According to DFT (PBEsol), GaB4As4Sb (I-4, tetragonal) has an electron band mass of 0.30 mₑ.

At the LDA+U level, KLiMgTe2 (potassium lithium magnesium telluride) (P3m1, trigonal) shows an electron band mass of 0.20 mₑ.

According to r2SCAN meta-GGA, Cd6Se3STe2 (C2, monoclinic) has an electron band mass of 0.10 mₑ.

According to LMBJ, Al2Cd2SiGeN6 (P1, triclinic) has an electron band mass of 0.33 mₑ.

At the r2SCAN meta-GGA level, Al4ZnP4S (R3m, rhombohedral) shows an electron band mass of 0.35 mₑ.

According to r2SCAN meta-GGA, CsRbCl2 (P4/mmm) has an electron band mass of 0.37 mₑ.

According to r2SCAN meta-GGA, CsZnGaF6 (cesium zinc gallium fluoride) (P312, trigonal) has an electron band mass of 0.56 mₑ.

According to WC, Ba2AgSb (barium silver antimonide) (R3m, rhombohedral) has an electron band mass of 0.33 mₑ.

At the r2SCAN meta-GGA level, Ag2InBS4 (I-4) shows an electron band mass of 0.20 mₑ.

At the mBJ level, Ca3GeS4 (Pmm2, orthorhombic) shows an electron band mass of 0.53 mₑ.

At the MS-PBEl level, Cd2HgS2Se (Imm2, orthorhombic) shows an electron band mass of 0.07 mₑ.

According to HSE06 hybrid DFT, Rb2TiBr4I2 (C2/m) (remark: doubtful) has an electron band mass of 2.07 mₑ.

At the r2SCAN meta-GGA level, InAl3PAsSb2 (Amm2, orthorhombic) shows an electron band mass of 0.18 mₑ.

According to DFT (PBEsol), CsY2TlTe4 (cesium yttrium thallium telluride) (P-6m2, hexagonal) has an electron band mass of 0.49 mₑ.

According to r2SCAN meta-GGA, K2PtO2 (potassium platinum oxide) (Cmc21, orthorhombic) (remark: doubtful) has an electron band mass of 1.89 mₑ.

According to r2SCAN meta-GGA, BaTiN2 (barium titanium nitride) (P4/nmm, tetragonal) (remark: doubtful) has an electron band mass of 0.31 mₑ.

According to HSE06 hybrid DFT, Ga5AlSb6 (gallium aluminum antimonide) (C222, orthorhombic) has an electron band mass of 0.05 mₑ.

According to r2SCAN meta-GGA, SrAg2S2 (P-3m1) has an electron band mass of 0.20 mₑ.

At the DFT (PBEsol) level, Sr2SiN2F2 (P-3m1, trigonal) shows an electron band mass of 0.54 mₑ.

According to optPBE-vdW, gallium niobate (Pnc2, orthorhombic) (remark: doubtful) has an electron band mass of 1.39 mₑ.

At the mTASK level, Zn3CdTe2S2 (Amm2, orthorhombic) shows an electron band mass of 0.20 mₑ.

At the r2SCAN meta-GGA level, Sr2TaNbO7 (strontium tantalum niobium oxide) (Cm, monoclinic) (remark: doubtful) shows an electron band mass of 2.32 mₑ.

At the r2SCAN+D3(BJ)-ATM level, VSr3PO8 (R3m, rhombohedral) (remark: doubtful) shows an electron band mass of 5.86 mₑ.

According to DFT (PBEsol), the Zr-Pt-Ga-Bi compound Zr2Pt2GaBi (I-42d, tetragonal) has an electron band mass of 0.82 mₑ.